Simulation summary

At the r²SCAN+rVV10 on rescaled rev-vdW-DF2 geometries level, Ga in place of one Si atom 2.3 Å below the Mo/Si-terminated tetragonal MoSi2(110) surface (remark: the same calculation in rev-vdW-DF2 missed its lab check on pure metals) shows a Ga-on-Si defect formation energy E_f (chemical potentials: gas-phase GaH3 − 3/2 H2 for Ga, elemental solid for Si) of -0.85 eV and a ΔE_seg (this site minus the equivalent site at 4.5 Å depth) of 0.11 eV.